Crystal  Symmetry  Method  Result  experiment
Al4GeO8  C2/m  r2SCAN meta-GGA  shear modulus μ 109 GPa; elastic modulus (E) 276 GPa; Poisson's ratio 0.26; mass per unit volume 3.99 g/cm^3; B 185 GPa; universal anisotropy index (5G_V/GR + KV/KR − 6) 0.52  Al4GeO8 (phase not stated): density 3.63 g/cm³
YMgInGa  Pmmm  r2SCAN meta-GGA  stiffness coefficient c11 128 GPa; stiffness coefficient c12 39.4 GPa; stiffness coefficient c13 40.2 GPa; stiffness coefficient c22 116 GPa; stiffness coefficient c23 23.2 GPa; stiffness coefficient c33 114 GPa  -
Zr6Ru5Pd  Immm  r2SCAN meta-GGA  minimum zirconium–ruthenium bond distance d_min 2.80 Å; minimum zirconium–palladium bond distance d_min 2.85 Å  -
Ba2BiSbO6  R-3  r2SCAN meta-GGA  VB1–VB2 splitting 1.08 eV  -